| Compound | Space group | Case | Method | Remark | Result |
|---|---|---|---|---|---|
| V5RuGe2 | P-4m2 | - | PBEsol | - | ΔE_f -0.48 eV atom⁻¹ |
| Co2NiCu3Zn3Al3 | Cmm2, orthorhombic | - | PBEsol | - | electronic DOS in a window of about ±0.4 eV centered on the Fermi energy 0.440 states/eV per atom; spin polarisation near the Fermi level -3.73 %; maximum phonon frequency at Γ (simulation cell) 354.4 cm-1; largest atomic spin magnetic moment 0.464 Bohr magnetons; NiCuZnAl–CoCuZnAl mixing energy (P4mm endmembers as reference) 6.465 meV atom⁻¹ |
| Pd2CuSn4 | R-3m | at 1 GPa | PBEsol | without LO-TO splitting | highest Γ-point phonon frequency 228 cm-1 |
| Cu4TiTe2S2 | Fmm2, orthorhombic | - | HSE06 | - | calculated electronic band gap 1.54 eV |